alpha-Al2O3, complex of a germanium-on-aluminum substitution and a germanium-on-aluminum substitution, -1 charge state, S = 1/2, symmetry close to C1
functional: HSE06
remark: this charge is never the stable one
net spin on all the Al atoms: 0.01 electrons
net spin on all the Ge atoms: 0.41 electrons
net spin on all the O atoms: 0.58 electrons